DFT results

When monoclinic AtBr2La (space group P21/m, monoclinic) is calculated with r²SCAN+rVV10, the electron occupation of the 5d subshell per lanthanum atom is 1.7, the electron occupation of the 4f subshell per lanthanum atom is 0.2, the occupied La 4f band center relative to the valence band maximum is -1.66 eV, the electron occupation of the 6p subshell per astatine atom is 5.2, the occupied At 6p band center relative to the valence band maximum is -1.22 eV and the electron occupation of the 4p subshell per bromine atom is 5.4.
When rhombohedral Rh3ScSi7 (space group R-3c, rhombohedral) is calculated with r2SCAN meta-GGA, the V_zz(Sc) is 1.18 ×10²¹ V/m², the η of the EFG at Sc is 0.00, the Sc NQCC (absolute value) is 6.30 MHz, the highest nuclear quadrupole resonance frequency of scandium is 1.35 MHz, the V_zz(Rh) is -5.39 ×10²¹ V/m² and the η of the EFG at Rh is 0.34.